Calculated properties

Task: estimate the scalar-relativistic CCSD(T) result for an isolated neutral Ru–Bi atom pair (lowest state found, impact parameter b = 0, vs. Ecm) (remark: not checked against measurements; lacks spin-orbit coupling, which matters here; less sure, as one determinant describes the pair poorly).
Answer: r_min(E = 100 eV) 1.271 angstrom

Task: estimate the scalar-relativistic CCSD(T) result for an isolated pair of neutral Al and Ru atoms (lowest electronic state found, head-on collision, by centre-of-mass energy) (remark: not checked against measurements; a point of its curve is missing).
Answer: r_min(E = 1 eV) 1.715 angstrom and r_min(E = 3 eV) 1.622 angstrom